{"formula": "Co/Si-terminated CoSi(100) with adsorbed OSiO", "xc": "rev-vdW-DF2", "remark": "this method missed its lab check", "reaction energy to form it from the gases H2O, SiH4 and H2 [eV]": -2.24}
{"formula": "low-density non-crystalline InGaZnO4 (mass density 5.24 g/cm³)", "case": "O atom (bonded to 2 In and 2 Zn; 2.81 Å from the defect) at an O vacancy (charge +2; the missing O was bonded to 1 In, 1 Ga and 1 Zn; nearest metals Ga at 2.1 Å, In at 2.4 Å, Zn at 2.4 Å, Zn at 2.8 Å and In at 3.2 Å)", "xc": "r2SCAN", "remark": "such values missed their lab check; a learned potential made the glass", "C_Q(¹⁷O) [MHz]": 3.08, "electric-field-gradient (EFG) asymmetry η": 0.76}
{"formula": "SiBCN (amorphous, 8 at% H, model formula Si28B24N54C8H10)", "case": "one Kr atom, at one cell's bottleneck, in a ring of 5 Si, 2 B, 2 C and 5 N atoms, centred 1.85 Å from the nearest atom of the undisturbed glass, closest contact Kr to B 2.52 Å, at the transition state", "xc": "r²SCAN+rVV10", "remark": "the glass is a bond-switching model", "highest harmonic vibrational wavenumber of the guest in the rigid glass [cm^-1]": 220, "rigid-host harmonic frequency ω of guest mode 2 (in descending order of frequency) [cm^-1]": 100}
{"formula": "wurtzite GaN with silicon substituted on 12.5% of cation sites and a compensating cation-vacancy concentration of 4.17% of cation sites", "case": "fully relaxed, single Ga40Si6N48 SQS", "xc": "LDA", "remark": "not checked against measurements", "a [angstrom]": 3.126, "lattice parameter c [angstrom]": 5.088}
{"formula": "oxygen vacancy (V_O) close to the interface between amorphous Al2O3 and amorphous SiO2", "case": "at a depth of 4.5 Å in amorphous SiO2 from interface 2, 2-fold coordinated by Si, E_F = E_VBM of a-Al2O3, relative to molecular O2", "xc": "r2SCAN", "remark": "one site in one model; not converged with the cell's size; not checked against measurements", "formation energy of the defect with charge q = +2 [eV]": 1.42}
{"formula": "clean TiN(100)", "case": "reaction Ru(tmm)(CO)3 → Ru(tmm)(CO)2* + CO* (Ru(tmm)(CO)3 = tricarbonyl(trimethylenemethane)ruthenium) at a full inhibitor layer of ethanol (bound by EtOH → C2H5O* + ½ H2; 6.7 per nm²), surface cell area 1.78 nm², p = 10 Pa", "xc": "transition-state theory on r²SCAN+rVV10", "remark": "not checked against measurements; its electronic state is in doubt; with estimated vibrations", "k_B T² d ln k/dT for the reaction from the adsorbed state at 250 °C [eV]": 2.30, "lg(A/s⁻¹) for the forward reaction of the adsorbed reactant, T = 250 °C": 11.3, "base-10 logarithm of the unimolecular rate constant from the adsorbed state in s⁻¹ at 250 °C": -10.9, "base-10 logarithm of the per-site forward rate in s⁻¹ at 250 °C, assuming no reverse reaction": -21.4}
{"formula": "SiC", "sg": "#186", "case": "PKA on the Si sublattice, 4H, [-0.2 -0.8 1 0.35] PKA from one of the symmetry-inequivalent sites, CN = 4 (C), 192-atom box, 0 K, E_PKA = 67.5 eV, 54° off a NN direction, impact parameter b = 0.7 Å for Si at 4.3 Å downrange, single run", "xc": "RPBE on r²SCAN geometries", "remark": "not checked against measurements", "excess energy of the relaxed damaged cell over the undamaged cell [eV]": 16.25}
{"formula": "gas-phase ligand exchange Ir(MeCp)(cod) + Al(CH3)3 → Ir(CH3)(cod) + Al(MeCp)(CH3)2", "case": "cod: 1,5-cyclooctadiene", "xc": "transition-state theory with Eckart tunneling on PBE0-D3(BJ)//ωB97X-D3(BJ)", "remark": "not checked against measurements; in ωB97M-V at 300 °C it's limited by the products' separation, so only an upper bound; part of the path wasn't followed, so the barrier may be higher", "log10 k at 100 °C (high-pressure limit, k in cm³ molecule⁻¹ s⁻¹)": -32.6, "log10 k at 200 °C (high-pressure limit, k in cm³ molecule⁻¹ s⁻¹)": -27.4, "log10 k at 300 °C (high-pressure limit, k in cm³ molecule⁻¹ s⁻¹)": -24.0, "log10 k at 400 °C (high-pressure limit, k in cm³ molecule⁻¹ s⁻¹)": -21.6}
{"formula": "slab model of the orthorhombic Pca21 ZrO2 (011) surface (free-standing, 8 cation layers)", "case": "polarization along c, fluorine substituted for oxygen 2:1 on both surfaces, 3 O replaced per surface per 38 Å² cell", "xc": "LDA on r²SCAN+rVV10 geometries", "remark": "not checked against measurements", "E(parent bulk) − E(monoclinic P21/c bulk) [meV per cation]": 40.1, "ΔE_vac (P+ surface minus P− surface) [eV]": -1.58}
{"formula": "the reaction Al(acac)Cl* → AlCl* + acac* on Al-terminated θ-CuAl2(001)", "case": "acac: acetylacetonate", "xc": "harmonic transition-state theory on r²SCAN+rVV10//rev-vdW-DF2", "remark": "the same calculation in rev-vdW-DF2 missed its lab check on barriers; the surface itself rearranges; DFT didn't follow the whole path", "base-10 logarithm of the forward reaction rate constant in s⁻¹ at 200 °C": 3.9, "base-10 logarithm of the forward reaction rate constant in s⁻¹ at 300 °C": 5.4, "base-10 logarithm of the forward reaction rate constant in s⁻¹ at 400 °C": 6.5, "common logarithm of the rate constant of the back reaction in s⁻¹ per site, at 300 °C and unit coverages": 11.3}
{"formula": "amorphous SiO2 with 4.1 OH/nm²", "case": "(cyclopentadienyl)trimethoxohafnium adsorbed, surface cell area 1.45 nm², p = 10 Pa", "xc": "transition-state theory on rev-vdW-DF2//r²SCAN+rVV10", "remark": "not checked against measurements; one patch of a glass that a learned potential made; the slab has a lower form", "log10(equilibrium coverage) of the molecularly adsorbed species at 250 °C, as a fraction of sites and with reactions neglected": -5.9}
{"formula": "the gas-phase dissociative electron attachment e⁻ + Se(NH2) → Se + NH2⁻", "xc": "CCSD(T)//ωB97X-D3(BJ)", "remark": "not checked against measurements", "minimum energy thermochemically required for the reaction at 0 K [eV]": 1.93}